Simulation summary

* freestanding anatase-phase (I41/amd) TiO₂ nanosheet with (100) faces and 8 cation layers, 2×1 cell, with 4 HCl taken up on each face per 72 Å² cell: one-shot HSE06 on r²SCAN+rVV10 orbitals and geometries (remark: not checked against measurements; these methods wrongly put other TiO2 phases below rutile) energy with respect to bulk rutile (P42/mnm) and gas-phase HCl at 0 K -139.4 meV per cation, E_rel of the parent bulk (ref. bulk rutile, P42/mnm) -90.5 meV per cation